We ran rev-vdW-DF2 on the reaction CCCH2CH2C(O)O* + O* → CCCH2CHC(O)O* + OH* on Ir(100) (remark: this method missed its lab check; the barrier may be too low, as DFT didn't follow the whole path) and found that its activation barrier from the separately adsorbed reactants is 1.29 eV.